Li2Pt2Ga3Si in P-4m2, (101) surface / DFT (r2SCAN) / surface energy σ: 0.67 J m-2